Task: estimate the r²SCAN+rVV10 result for BaLaCuTeSeS in Pnma.
Answer: occupied Se 4p band center relative to the valence band maximum -2.71 eV, S 3p orbital occupancy per atom 5.0 and occupied S 3p band center relative to the valence band maximum -2.85 eV

Q: What does r²SCAN+U give for K₂UBr₅ in Pnma?
A: The occupied Br 4p band center relative to the valence band maximum is -3.18 eV.